First-principles data

crystal & case & theory & remark & ¹⁷O quadrupole coupling constant (C_Q) [MHz] & asymmetry parameter η of the electric field gradient tensor \\
\hline
amorphous InGaZnO4 quenched at 3 K/ps & O atom (bonded to 1 In, 1 Ga and 1 Zn at 1.91 to 2.13 Å), undefected host, quenched structure no. 2 & r2SCAN meta-GGA & such values missed their lab check; a learned potential made the glass; the sign means little, as η is near 1 & -2.91 & 0.92 \\